We ran HSE06 with spin-orbit coupling on Ag2CuSbSe4 (space group I-4) and found that its signed inversion gap at the HSE06 level (positive if normal, negative if inverted) is 0.22 eV.